{"formula": "regular Si-Si bond with added NH near the interface of SiO2 on Si0.5Ge0.5(001) strained to Si", "case": "1.6 angstroms inside the Si0.5Ge0.5 from interface 1", "xc": "r2SCAN", "remark": "one site in one model; a lower structure may be missing; not checked against measurements", "passivation reaction energy (negative = exothermic) with N2 and H2 molecules as reservoirs, EF at mid-gap of Si0.5Ge0.5 [eV]": -1.41, "passivation reaction energy (negative if exothermic) from NH3, releasing H2 (Fermi level at mid-gap of Si0.5Ge0.5) [eV]": -0.42}